Computed values

According to RPA, on RPBE's structures, the (001) surface of ZrMoN (P4/nmm) (sites: 1) has an oxygen adsorption energy in the random phase approximation of 0.69 eV.

At the RPA, on RPBE's structures level, the (10-11) surface of Ba2Pd17 (R-3m) (sites: 1) shows an oxygen adsorption energy in the random phase approximation of 0.80 eV.

At the RPA, on RPBE's structures level, InGeSe(0001) surface (No. 166) (sites: 1) shows an oxygen adsorption energy in the random phase approximation of 2.53 eV, a sulfur adsorption energy in the random phase approximation of 1.65 eV and an E_ads(O) − E_ads(S) (RPA) of 0.88 eV.

According to RPA, on RPBE's structures, VTi₃C₄(201) surface (No. 65) (sites: 1) has an oxygen adsorption energy in the random phase approximation of 0.17 eV.

At the RPA, on RPBE's structures level, Heusler SnCuRh₂(110) surface (No. 225) shows an oxygen adsorption energy in the random phase approximation of 0.83 eV.

According to RPA, on RPBE's structures, PdSr(010) surface (No. 63) (sites: 1) has an oxygen adsorption energy in the random phase approximation of -0.54 eV.